DFT results

Mg₆AgGa₂ [P-62m] by r2SCAN → formation enthalpy -0.15 eV/atom
BaLaPd₂ [P4/mmm] by r2SCAN+SOC → formation enthalpy -0.70 eV/atom
Zr₆PtSi₂ [P-62m] by HSE06 → formation enthalpy -0.78 eV/atom
Rh₄Sn₃Pb₅ [P-43m] by PBEsol → formation enthalpy -0.17 eV/atom